Compound; Space group; Theory; Result
Hf2MnZn; P4/mmm; DFT-r2SCAN; "average Hf Bader charge 1.19 e; average Mn Bader charge -1.30 e; average Zn Bader charge -1.07 e"
Cs2NpCl4F2; I4/mmm; r2SCAN+U; Np local moment 2.51 μB
Zn2CuTl3F9; No. 12; DFT-r2SCAN; V/N 14.1 Å^3/atom
C8H6Br4; No. 14; r2SCAN+rVV10; "avg. Bader vol. (C) 9.8 Å³; avg. Bader vol. (H) 6.1 Å³; avg. Bader vol. (Br) 34.6 Å³"